DFT results

compound & symmetry & case & measured & functional & remark & E$_{f}$ [eV atom⁻¹] \\
\hline
Sc$_{2}$VPO$_{8}$ & P2/c & periodic 2/2 multilayer & - & GGA-PBEsol & - & -3.0 \\
LaAgO2 & P2/c & - & - & PBEsol+D3(BJ) & doubtful: it includes the strain energy of another functional's geometry & -2.2 \\
LaZrCo$_{2}$SiGe & P2/c & periodic 2/2 multilayer & - & r²SCAN & - & -0.7 \\
YGaGe2 & P4/mmm & - & - & DFT-LDA & doubtful: it includes the strain energy of another functional's geometry & -0.5 \\
CrRu$_{2}$Ga$_{2}$ & I4/mmm & - & - & r²SCAN & - & -0.2 \\
KFeO3 & Pm-3m & - & - & r²SCAN & - & -1.3 \\
Sr$_{2}$VO$_{3}$ & P$\bar{3}$m1 & - & - & RPA@r²SCAN & not the ground state & -2.6 \\
InBiTeSe & R3m & periodic 1/1 multilayer & - & r²SCAN+D3(BJ) & - & -0.4 \\
Cr$_{6}$SnGe & P$\bar{6}$m2 & periodic 1/1 multilayer & - & HSE & - & 0.9 \\
Li$_{2}$TaNbO$_{4}$ & P$\bar{6}$m2 & periodic 3/3 multilayer & - & MACE-MPA-0 (machine-learned potential) & - & -2.4 \\
CdSiO$_{3}$ & Pm$\bar{3}$m & - & CdSiO3 (phase not stated): formation enthalpy = -2.467 eV/atom (298 K) & GGA-PBEsol & - & -1.9 \\
NbMoNi6 & P-3m1 & 2 + 2 superlattice & - & GGA-PBEsol & - & -0.2 \\
Ta$_{3}$Nb$_{3}$GaPt & R3 & periodic 1/1 multilayer & - & GGA-PBEsol & - & -0.3 \\
Mg$_{2}$CoCd$_{3}$ & R$\bar{3}$m & - & - & r²SCAN & doubtful & 0.1 \\
CsKTl2Pb2 & P4mm & - & - & AM05 & doubtful: it includes the strain energy of another functional's geometry & -0.2 \\
TaTiRu$_{2}$ & Pccm & periodic 2/2 multilayer & - & GGA-PBEsol & - & -0.2 \\
Sc$_{2}$Se$_{3}$ & - & 2D sheet & - & r²SCAN+D3(BJ) & - & -1.9 \\
Li$_{2}$Se$_{2}$AsPS$_{2}$ & Pm & periodic 2/2 multilayer & - & GGA-PBEsol & - & -0.6 \\
NbNi & P4/mmm & - & NbNi (phase not stated): formation enthalpy = -0.234 eV/atom & RPA@r²SCAN & - & -0.1 \\
YLuBiO$_{2}$ & Cmmm & periodic 1/1 multilayer & - & mBEEF & doubtful: it includes the strain energy of another functional's geometry & -2.9 \\
TiCoPtAl & Pmma & - & - & MACE-MPA-0 (machine-learned potential) & - & -0.7 \\
Ru$_{2}$NiPt$_{8}$Au & Pmm2 & periodic 1/1 multilayer & - & r²SCAN & doubtful & 0.1 \\
Ru$_{2}$NiAl & Fm$\bar{3}$m & - & - & GGA-PBEsol & - & -0.2 \\
LaCuAuGe$_{2}$ & I$\bar{4}$m2 & - & - & r²SCAN & - & -0.6 \\